Randomly placed Pd atoms on Al sites in Al3Sc in Pm-3m (2.9 per 100 lattice sites, or 4% of the Al sites) was studied in DFT-PBEsol, where its typical distance from Pd to the nearest Pd equals 5.19 Å, its typical distance from Pd to the nearest Sc equals 2.93 Å, its typical distance from Pd to the nearest Al equals 2.76 Å, its typical distance from Sc to the nearest Sc equals 4.01 Å, its typical distance from Sc to the nearest Al equals 2.86 Å and its typical distance from Al to the nearest Al equals 2.86 Å.